Crystal & Symmetry & Method & Proportion of κ$_L$ due to wave-like phonon tunnelling at 300 K (Boltzmann equation, r2SCAN) [%] & Ratio of κ$_L$ in the most conductive direction to that in the least conductive at 300 K (Boltzmann transport, r²SCAN) & Smallest principal value of the lattice thermal conductivity tensor at 300 K from the Boltzmann transport equation with r²SCAN [W m⁻¹ K⁻¹] & Mean relative phonon linewidth at 300 K (BTE, r2SCAN) [%] & Average lattice thermal conductivity at 300 K (r2SCAN+rVV10) [W m⁻¹ K⁻¹] \\
\hline
CdMgTeS & R3m & Boltzmann equation in r²SCAN+rVV10 & 1.00 & 1.50 & 5.22 & 1.40 & 6.97 \\